First-principles data

Task: estimate the r²SCAN on r²SCAN+rVV10 geometries result for a surface Hf atom (bonded to 5 O; 3.1 Å below the adsorbate-free surface's top heavy atom) beside reacted SiH2 (turned into H3OSi (with OH from the slab, on O)) on amorphous HfO2 with 6.7 OH per nm² (coverage 0.84 per nm²) (remark: one small patch, and a learned potential made the glass; other products may be lower).
Answer: Bader charge on Hf in the ground state 2.32 e

Task: estimate the r2SCAN result for an Hf atom inserted into amorphous Hf41Si11N48 (largest interstitial voids as initial sites, relaxed, arithmetic mean over sites) (remark: a learned potential made the glass).
Answer: atoms-in-molecules (AIM) charge on Hf in its relaxed site 1.94 e, volume enclosed by the zero-flux surfaces around Hf at its equilibrium site 12.8 Å^3, atomic magnetic moment of Hf at a local energy minimum 0 Bohr magnetons and equilibrium distance between Hf and the closest atom 2.09 angstrom

Q: What does r2SCAN give for a Hf atom (bonded to 1 H at 1.98 Å and 6 O at 2.06 to 2.29 Å; bonded to the added H; 2.7 Å into the monoclinic HfO2(010) from the electrode's outer plane) at interstitial H (1.6 Å into the monoclinic HfO2(010) from the electrode's outer plane) in a stack of (010)-oriented monoclinic HfO2 between (110)-oriented molybdenum electrodes with an additional 5.6 oxygen atoms per square nanometre (remark: one small model of the interface)?
A: The Bader charge on Hf in the ground state is 2.58 e and the electron gain on the core-hole atom in bands within about 1 eV of the Fermi level is 0.33.

Task: estimate the r2SCAN result for a Hf atom (bonded to 5 O at 2.10 to 2.23 Å, 1 F at 2.17 Å and 1 W at 3.74 Å; bonded to the added F; 2.6 Å into the orthorhombic Hf0.5Zr0.5O2 from the electrode's outer plane that the polarization points towards) at F on O's site (2.1 Å into the orthorhombic Hf0.5Zr0.5O2 from the electrode's outer plane that the polarization points towards) in a stack of W(001)/o-Hf0.5Zr0.5O2/W(001) capacitor (remark: one small model of the interface).
Answer: Bader charge on Hf in the ground state 2.34 e and electron gain on the core-hole atom in bands within about 1 eV of the Fermi level 0.68